Simulation summary

- SiGe3N4O2 (P1), +1.6% uniaxial strain along [010], other dimensions held: PBE0@PBE calculated band gap E$_g$ 5.18 eV
- Y6ScInN8 (C2/m): DFT-PBEsol minimum first-shell distance around Sc 2.315 Å, longest Sc–neighbour distance in the first coordination sphere 2.331 Å
- In$_3$NPAs (Cm), uniaxial strain ∥ [001]: +1.6%: DFT-PBE a 13.45 Å, lattice parameter b 4.018 Å, lattice parameter c 5.772 Å, theoretical density 5.473 g/cc, mean nearest-neighbour distance 2.350 Å, minimum first-shell distance around P 2.558 Å
- ScGa2AlO6 (Cm): SevenNet-0 (machine-learned potential) heat of formation -2.58 eV per atom
- AlB2N3 (Cm), +1.2% biaxial strain in the (001) plane: DFT (LDA) mean atomic volume 8.8 A^3/atom
- NbW$_2$Mo$_2$ (Fmmm), uniaxial strain ∥ [100]: -1%: DFT-PBE DOS within ~0.2 eV of E$_F$ 0.488 states/eV per atom, strain energy 2.022 meV/atom, applied uniaxial stress (σ > 0 for tension) -3.677 GPa
- GeSi$_2$O$_6$ (C2/c), at the lattice parameters of SnSi$_2$O$_6$: DFT-r2SCAN (remark: doubtful) reciprocal of the direction-averaged inverse hole effective mass 3.454 m_0
- Ga$_2$TeSe (R3m), +2% biaxial strain in (0001), no Poisson relaxation: SevenNet-0+D3(BJ) (machine-learned potential) (remark: without LO-TO splitting) ω$_{max}$(Γ) 255 cm-1